DFT results

r²SCAN ΔSCF on r²SCAN+rVV10 geometries gives an F atom (in C2HF3O2; bonded to C; one of 3 alike) of reacted CF3COOH (turned into C3H4F3O2 (with CH3 from the slab, on Si)) on amorphous SiO2 with 2.1 OSiMe3 and 2.1 OH per nm² (coverage 0.69 per nm²) (remark: not checked against measurements; one small patch, and a learned potential made the glass; the surface is metastable, as it has a lower form; other products may be lower) a core-level F 1s binding-energy shift (relative to F bonded to C in gaseous CF3COOH) of -1.61 eV, an initial-state part of the F 1s shift (relative to F bonded to C in gaseous CF3COOH) of -0.93 eV and a final-state (screening) part of the F 1s shift (relative to F bonded to C in gaseous CF3COOH) of -0.68 eV.
HSE06 ΔSCF on r²SCAN+rVV10 geometries gives an F atom (in C4F5; bonded to C; F-C 1.32 Å; one of 4 alike) of reacted hexafluorobutadiene (split into C4F5 (on Si) and F (on Si)) on Si(100)-(2×1), with one OH and one H on each dimer, and every OH on the same side of the row (coverage 0.85 per nm²) (remark: not checked against measurements; the surface is metastable, as it has a lower form; other products may be lower) a core-level F 1s binding-energy shift (relative to F bonded to C in gaseous C4F6, F-C 1.31 Å) of -1.85 eV.
PBEsol ΔSCF on r²SCAN+rVV10 geometries predicts that an F atom (bonded to C, and to Ru of the surface) of intact adsorbed CH3F on (2×2)-O/Ru(0001) (0.25 ML, hcp hollow) (adsorbed at an areal density of 0.99/nm²) (remark: not checked against measurements) has a core-level F 1s binding-energy shift (relative to F bonded to C in gaseous CH3F, after adding the adsorbate-free surface's work function) of -1.25 eV.